Calculated properties

crystal & symmetry & system & functional & remark & isotropic ¹¹⁵In hyperfine coupling a [MHz] & axial ¹¹⁵In hyperfine coupling b (A∥ = a + 2b) [MHz] \\
\hline
bixbyite In2O3 & Ia-3 & F on O's site next to Mg on In's site, charge +1, spin 1/2, on the In site with 6 O at a mean 2.18 Å, about C1 symmetry, nucleus: In with 6 O at 2.12 to 2.29 Å, 2.29 Å from the atom with the most spin & r2SCAN on HSE06 geometries & the isotropic part lacks core polarization & -53.9 & -2.33 \\
GaInO$_{4}$Zn & #10 & N atom occupying an O lattice site (N$_\text{O}$), Ga and Zn ordered in rows, charge 0, spin 1/2, on the O site with 2 Ga and 2 Zn at a mean 2.03 Å, about Cs symmetry, nucleus: In with 6 O at 2.14 to 2.22 Å, 3.22 Å from the atom with the most spin & r2SCAN on HSE06 geometries & the isotropic part lacks core polarization & -24.4 & -0.36 \\